DFT results

Within HSE06, the complex formed by Ga incorporated on the Si sublattice and Zr incorporated on the Si sublattice in α-quartz silicon dioxide (charge 0, spin 1/2, about C1 symmetry, nucleus: Si with 4 O at 1.60 to 1.62 Å, 3.46 Å from the atom with the most spin) (remark: HSE06, which gave the structure, may spread the hole too far; the isotropic part lacks core polarization) is found to have an isotropic ²⁹Si hyperfine coupling a of 7.86 MHz and an axial ²⁹Si hyperfine coupling b (A∥ = a + 2b) of -0.63 MHz. Within HSE06-D3(BJ)//r2SCAN+rVV10, a neutral Sb atom on Si's site in H-terminated Si(001)-(2×1) under +1.5% biaxial strain (2.44 nm² cell) (remark: its k-points omit Γ, so the gap may be too wide) is found to have a computed gap of the thin slab with its surface states (with Sb in the top atomic layer, without that site's H) of 1.68 eV, a highest occupied level of the slab (with Sb in the top atomic layer, without that site's H, relative to vacuum) of -5.26 eV and a lowest unoccupied level of the slab (with Sb in the top atomic layer, without that site's H, relative to vacuum) of -3.58 eV. The etch step (*GeH)(*Si)2Si(OH) + HF(g) → (*GeH)(*Si)SiF(OH) + *SiH (HF breaking the Si-Si back bond) on Si<sub>0.5</sub>Ge<sub>0.5</sub>(100), OH-terminated Si and H-terminated Ge in each dimer, on alternate sides of the row (at a site where one Si atom starts bonded to O at 1.66, Si at 2.35, Si at 2.37, Ge at 2.47 Å, 1.22 nm² cell) was studied in r2SCAN+rVV10 (remark: one random arrangement of the alloy), where its Si-F distance at the transition state (a bond that the reaction forms) equals 2.17 Å, its Si-H distance at the transition state (a bond that the reaction forms) equals 1.68 Å, its F-H distance at the transition state (a bond that the reaction breaks) equals 1.37 Å, its Si-Si distance at the transition state (a bond that the reaction breaks) equals 2.70 Å and its lower bound on the transition state's imaginary frequency equals 737 cm-1. As substituting for In at the P core of a 90° Shockley partial in indium(III) phosphide (F-43m) (Burgers vector 1/6⟨112⟩, line along ⟨110⟩, glide plane (111), core structure: glide set, with the double-period reconstruction, one defect per 16.7 Å of line) was studied in r2SCAN, where its distance from As to its nearest atom (at the core, charge 0) equals 2.36 Å, its Löwdin charge of As (at the core, charge 0) equals 0.26 e, its distance of its best site from the core's centre (charge 0) equals 2.5 Å and its excess Voronoi volume of its best site in the clean core (charge 0) equals -0.1 %. the isolated Mo adatom on Re(0001) at an A step (square microfacet) was studied in transition-state theory on PBEsol with r2SCAN+rVV10's prefactor (remark: the same calculation in r2SCAN+rVV10 missed its lab check on barriers), where its rate per path of hopping on the terrace (25 °C) equals 12000 s⁻¹, its rate per path of hopping on the terrace (100 °C) equals 600000 s⁻¹, its rate per path of hopping on the terrace (250 °C) equals 5e+07 s⁻¹ and its rate per path of hopping on the terrace (400 °C) equals 5.9e+08 s⁻¹. The band of the rock of CH3 bonded to N (the 2nd highest in wavenumber of 3 such; one mode per cell) at the reacting site after the step SiMe3(NMe2) → SiMe3* + NMe2* on adsorbate-free MgO(100) (1.4 nm² cell) was studied in HSE06-D3(BJ) (remark: not checked against measurements; the product may have lower forms), where its infrared intensity (per cell, field normal to the surface) equals 7.1 km/mol. Within LDA, Ce-doped tetragonal HfO<sub>2</sub> (P42/nmc) with 12.5% of the cation sites substituted (clamped to the polar phase's (001) plane at -2% biaxial strain, in its own lowest orientation, one quasi-random Hf28Ce4O64 cell) (remark: not checked against measurements; the tetragonal cell is distorted, and is tetragonal only on average) is found to have a shortest edge of the pseudocubic cell of 4.932 Å, a middle edge of the pseudocubic cell of 5.114 Å and a longest edge of the pseudocubic cell of 5.180 Å. Within rev-vdW-DF2, the band of the Mo-O stretch of O bonded to two Al and Mo (mixed with the Al-O stretch of O bonded to two Al and Mo; one mode per cell) at the reacting site after the step MoCl5 → MoCl4* + Cl* on pristine (0001) facet of alpha-Al<sub>2</sub>O<sub>3</sub> (1.4 nm² cell) (remark: such values missed their lab check in r2SCAN+rVV10; the product may have lower forms) is found to have a harmonic wavenumber of 746 cm-1.